DFT results

YbZn2As2 (P-3m1), neutral Yb vacancy, 30-atom cell; MS1 (remark: doubtful); DOS near EF (about ±0.4 eV): 0.235 states/eV per atom
Ba8CuGa2 (C2/m), K substituting for Ba (next to 1 Cu and 3 Ga), 12.5% K; r²SCAN; DOS near EF (about ±0.4 eV): 0.976 states/eV per atom
AlAs3Ga4N2 (R3m), neutral V_As (site 2 of 3), 30-atom supercell; r2SCAN+D3(BJ); DOS near EF (about ±0.4 eV): 0.148 states/eV per atom
Sr2Pt4Ga3Sn (P-4m2); HSE; DOS near EF (about ±0.4 eV): 0.398 states/eV per atom